r²SCAN run on TaMoCN in Imm2 finished: dNN(Mo–C) = 2.20 Å, dNN(Ta–N) = 2.20 Å
r²SCAN run on ThCd2Sn in P4/mmm finished: minimum Cd–Cd interatomic distance = 3.24 Å, dNN(Th–Sn) = 3.24 Å